DFT results

DFT (PBEsol) run on Pt2GeSi [Pmma], neutral Si-on-Ge antisite, 32-atom cell, from the pure elements finished: energy of formation = -0.6 eV
HSE06@PBE run on β-NaFeO2-type zinc germanium nitride, (100) surface, 10.9 Å film finished: electron affinity (EA) = 4.2 eV
DFT (PBEsol) run on pyrochlore-type lanthanum zirconate, cerium on the lanthanum site (Ce_La), 1 in 8 finished: a = 10.73 angstrom, mean dopant–neighbour distance over the 8 closest atoms = 2.517 angstrom, ΔV_atom/V_atom = -0.293 %
rev-vdW-DF2 run on magnesium indium selenide [R-3m], neutral magnesium antisite on the indium site (Mg_In), 28-atom cell (remark: doubtful: the moment doesn't fit the electron count, so bands are partly filled on this k-mesh) finished: cell spin magnetic moment = 0.778 μB, maximum spin magnetic moment on a single atom = 0.100 μB
DFT (PBEsol) run on ordered Ge0.25Si0.75O2 [C2], boron on the silicon site (B_Si) (site 2 of 2), 1 in 6 finished: a = 6.980 angstrom, b = 6.989 angstrom, lattice constant c = 6.821 angstrom, mean dopant–neighbour distance over the 4 closest atoms = 1.456 angstrom, ΔV_atom/V_atom = -6.101 %
DFT (PBE) run on Na3Au [Fm-3m] finished: electronic DOS in a window of about ±0.4 eV centered on the Fermi energy = 0.295 states/eV per atom, max. Γ phonon freq. (computed cell) = 190.9 cm^-1
hybrid DFT (HSE06) run on MoS2Se2W [P3m1], neutral sulfur antisite on the tungsten site (S_W), 24-atom cell (remark: doubtful) finished: cell spin magnetic moment = 0.500 μB, maximum spin magnetic moment on a single atom = 0.108 μB
r²SCAN+D3(BJ) run on HgPbSe2 [R3m] finished: hole effective mass (harmonic mean over directions) = 1.050 m₀
DFT (r2SCAN) run on W2MoC3 [P-6m2], neutral C vacancy (next to 3 Mo and 3 W), 24-atom cell finished: electronic DOS in a window of about ±0.4 eV centered on the Fermi energy = 0.281 states/eV per atom
PBE+D3(BJ) run on NbS2Se2W [P-6m2], bromine on the selenium site (Br_Se), 12.5% Br (remark: doubtful) finished: electronic DOS in a window of about ±0.4 eV centered on the Fermi energy = 0.297 states/eV per atom
DFT (PBE) run on 1T'-TaTe2 [C2/m], (010) surface, 7.2 Å film (remark: doubtful: it includes the strain energy of another functional's geometry) finished: surface energy per unit area = 0.5 J/m²
RPBE run on AlTaO4 [C2/c], (010) surface, 5.0 Å film finished: electron affinity (EA) = 3.3 eV
MACE-MPA-0 (machine-learned potential) run on CdO [F-43m], (110) surface, 7.3 Å film finished: surface energy per unit area = 0.7 J/m²; vs measured: CdO (Fm-3m): mean surface energy = 0.5 J/m² (rough surface enthalpy from heat of dissolution of powder, heat of solution calorimetry)
HSEsol run on Hf3TiO8 [Immm], (010) surface, 10.0 Å film finished: electron affinity (EA) = 4.6 eV
MACE-MPA-0 (machine-learned potential) run on C4HfMoTi2 [P2/m], neutral carbon vacancy (V_C) (next to 1 Hf, 2 Mo and 3 Ti), 32-atom cell, from the pure elements finished: energy of formation = -0.1 eV
DFT-LDA run on CuAl5 [P2/m], (001) surface, 6.7 Å film finished: surface energy per unit area = 0.9 J/m²
rev-vdW-DF2 run on TaSnSe4 [P-3m1] finished: electronic DOS in a window of about ±0.4 eV centered on the Fermi energy = 0.324 states/eV per atom
DFT (PBE) run on InN3ScY [Imm2] finished: transverse elastic wave velocity in the polycrystal = 3.961 km s⁻¹, θD from the mean sound velocity = 555.3 K
DFT (r2SCAN) run on β-MnNi, neutral nickel antisite on the manganese site (Ni_Mn), 32-atom cell, Ni-rich (remark: doubtful: it includes the strain energy of another functional's geometry) finished: energy of formation = 0.2 eV
DFT (PBE) run on MoTe16WZr2 [I422] (remark: doubtful: it includes the strain energy of another functional's geometry) finished: formation enthalpy = -0.3 eV/atom
SevenNet-l3i5 (machine-learned potential) run on Fe6AlInC2 [Fm-3m] finished: cell volume per atom = 11 Å³/atom
DFT (PBE) run on clinoenstatite-type magnesium metagermanate, (001) surface, 7.7 Å film (remark: doubtful: the cells may differ in a second way, such as a distortion that only some of them made, so their differences needn't come from the stated change) finished: surface energy per unit area = 1.2 J/m²
DFT (r2SCAN) run on ordered Sn0.0625Ge0.9375 [P3m1], antimony on the germanium site (Sb_Ge) (site 5 of 15), 1 in 45 finished: a = 4.066 angstrom, lattice constant c = 26.72 angstrom, mean dopant–neighbour distance over the 4 closest atoms = 2.659 angstrom, ΔV_atom/V_atom = 1.431 %
PET-OMat-S (machine-learned potential) run on TiSi2-type Al2Ru, mercury on the aluminum site (Hg_Al), 1 in 16 finished: ΔE_sub = 2.3 eV
HSE06@PBE run on PdPtS2Se2 [P2_1/c] finished: computed band gap Eg = 1.1 eV
r²SCAN+D3(BJ) run on GeS2Se2Sn [C2/m] finished: cell volume per atom = 23 Å³/atom
DFT (PBE) run on rock-salt TiN [Fm-3m], (001) surface, 14.7 Å film (remark: doubtful: it includes the strain energy of another functional's geometry) finished: surface energy per unit area = 1.2 J/m²
DFT (r2SCAN) run on Ag2In [R-3m], (11-20) surface, 6.3 Å film finished: electronic DOS in a window of about ±0.2 eV centered on the Fermi energy = 0.401 states/eV per atom
revPBE run on CuAl2-type NiTa2 finished: electronic DOS in a window of about ±0.4 eV centered on the Fermi energy = 0.921 states/eV per atom
DFT (PBEsol) run on HfO6Sr2Ti [I4/m], (100) surface, 8.4 Å film finished: surface energy per unit area = 1.2 J/m²
DFT (r2SCAN) run on CNY [C2/m] finished: cell volume per atom = 14 Å³/atom
HSE06@PBE run on zinc sulfide [P4_2/mnm] finished: computed band gap Eg = 3.4 eV; vs measured: ZnS (sphalerite, F-43m): band gap = 3.6 eV